Crystal	Space group	Method	Energy relative to the R3c phase [meV atom⁻¹]
lithium metatantalate	No. 127	PBEsol	90.55